{"formula": "NiSi", "sg": "Pnma", "case": "bound He–vacancy pair, with the vacancy on the Si site,, He with 6 Ni and 4 Si neighbors", "xc": "r2SCAN", "remark": "not checked against measurements", "binding energy of interstitial He to the vacancy (positive if they attract, without zero-point energy) [eV]": 2.51, "binding energy of interstitial He to the vacancy (positive if they attract, with zero-point energy) [eV]": 2.57}